First-principles data

Within r2SCAN+U, rhombohedral Pb5Mn3O12 [No. 146] is found to have an average volume per atom of 13.4 Å3/atom.

Within r2SCAN+rVV10, Co2TiTa2Te4 [P-3m1] is found to have an E_form of -0.45 eV atom⁻¹.

Within DFT (PBE), LaPt [Fm-3m] is found to have an average volume per atom of 27.3 Å3/atom.

Within hybrid DFT (HSE06), orthorhombic Na2CdO2 [No. 60] is found to have a net magnetic moment μ of 0.00 μB per atom.

Within DFT (PBE), orthorhombic TaRuP [No. 62] is found to have a D_calc of 12.22 g/cm3, an energy relative to competing phases of -143 meV atom⁻¹, a cohesive energy of 6.91 eV atom⁻¹ and a DOS at the Fermi level of 0.23 per eV per atom.

tetragonal NiCuZn2 [No. 123] was studied in DFT (r2SCAN), where its D_calc equals 8.73 g/cm3, its energy relative to competing phases equals 9 meV atom⁻¹, its cohesive energy equals 3.05 eV atom⁻¹ and its DOS at the Fermi level equals 0.40 per eV per atom.

monoclinic CoNi5Ir [No. 8] (u: 7.2, double counting: fixed, kelvin: 600) was studied in PBEsol+DMFT at 600 K with U = 7.2 eV and a fixed double counting, where its proportion of states on the magnetic ions at the poorer edge of the DMFT band gap, defined as 0 if the gap is absent or set by a broad band equals 0.0 %.

tetragonal NiBe2B2 [No. 127] was studied in DFT (PBE), where its incompressibility equals 192 GPa.

Within DFT (r2SCAN), Ti2Nb3Ga3 [P63/mcm] is found to have an average volume per atom of 16.5 Å3/atom.

orthorhombic LiV2Cl6 [No. 34] was studied in DFT (r2SCAN), where its maximum local moment m_max equals 2.18 Bohr magnetons, its μ_0M_s equals 0.31 T, its unsigned degree of spin polarisation at E_F equals 100 % and its ferromagnetic stabilization energy relative to the lowest competing magnetic order equals 8 meV per magnetic atom.

cubic Li2PdPb [No. 216] was studied in DFT (PBE), where its D_calc equals 7.79 g/cm3, its energy relative to competing phases equals -63 meV atom⁻¹, its cohesive energy equals 2.90 eV atom⁻¹ and its DOS at the Fermi level equals 0.36 per eV per atom.

GdYb2SnN [P4/mmm] was studied in DFT (r2SCAN), where its net magnetic moment μ equals 0.00 μB per atom.

Within DFT (r2SCAN), Ni2FeAl [Fm-3m] is found to have a maximum local moment m_max of 3.09 Bohr magnetons, a μ_0M_s of 0.94 T, an unsigned degree of spin polarisation at E_F of 63 % and a ferromagnetic stabilization energy relative to the lowest competing magnetic order of 16 meV per magnetic atom.

monoclinic Sn5S2I6 [No. 12] was studied in r2SCAN, on the structure from HSEsol, where its electronic contribution to the dielectric constant (r2SCAN) equals 8.33.

monoclinic ZrBrCl [No. 11] was studied in HSEsol, where its net magnetic moment μ equals 0.00 μB per atom.

orthorhombic Ni2NbTe2 [No. 62] was studied in r2SCAN+rVV10, where its D_calc equals 7.78 g/cm3, its energy relative to competing phases equals 7 meV atom⁻¹, its cohesive energy equals 4.72 eV atom⁻¹ and its DOS at the Fermi level equals 0.54 per eV per atom.

hexagonal Rh3Sn [No. 194] was studied in DFT (PBE), where its incompressibility equals 202 GPa.

orthorhombic KTiF5 [No. 44] was studied in DFT (r2SCAN), where its net magnetic moment μ equals 0.00 μB per atom.

Within r2SCAN+rVV10, monoclinic CsGdGeS4 [No. 4] is found to have a D_calc of 4.25 g/cm3, an energy relative to competing phases of -32 meV atom⁻¹ and a cohesive energy of 4.56 eV atom⁻¹. In experiments on CsGdGeS4 (orthorhombic), the density is 4.235 g/cm³ (single crystal, calculated from X-ray cell).

tetragonal CsMnCrSe2 [No. 119] was studied in DFT (r2SCAN), where its net magnetic moment μ equals 0.00 μB per atom.

Within HSEsol, monoclinic Cs2GeI2Br4 [No. 12] is found to have a theoretical band gap of 0.74 eV.

monoclinic Be2H2(NH2)Br [No. 5] was studied in r2SCAN+rVV10, where its average volume per atom equals 10.2 Å3/atom.

tetragonal SrCr2O7 (strontium dichromate) [No. 137] was studied in DFT (r2SCAN), where its E_form equals -2.21 eV atom⁻¹.

Within r2SCAN+rVV10, tetragonal Li2Mg3Te4 [No. 121] (no spin) is found to have an E_form of -0.99 eV atom⁻¹.